{"formula": "free pair of neutral nickel and xenon atoms", "case": "most stable electronic state found", "xc": "scalar-relativistic r2SCAN", "HOMO eigenvalue at an interatomic distance of 2.2 Å [eV]": -3.95, "HOMO eigenvalue at an interatomic distance of 2.4 Å [eV]": -4.17, "HOMO eigenvalue at an interatomic distance of 2.6 Å [eV]": -4.09, "HOMO eigenvalue at an interatomic distance of 2.8 Å [eV]": -4.16}